r²SCAN+rVV10 predicts that As7 Mo1 S8 Si8 (space group P1, triclinic) has a volume of 22.0 Å3/atom.

hybrid DFT (HSE06) predicts that Pb4Zr3TiO12 (space group I4mm) has a volume of 14.2 Å3/atom.

DFT (r2SCAN) predicts that ordered Sr$_{0.5}$Ca$_{0.5}$O (space group P4/mmm, tetragonal) has a volume of 15.6 Å3/atom.

DFT (r2SCAN) predicts that the Ti-Ru-Ag compound Ti$_4$RuAg (space group P4/mmm, tetragonal) has a volume of 16.2 Å3/atom.